Computed values

Crystal & Space group & Method & Remark & Result \\
\hline
Cd1 Y2 Zn3 Zr2 & No. 107 & GGA-PBEsol & - & formation energy per atom -0.26 eV atom⁻¹ \\
K1 Li6 O6 P1 & No. 166 & GGA-PBEsol & without LO-TO splitting & maximum zone-center phonon frequency (no LO-TO splitting) 697 1/cm \\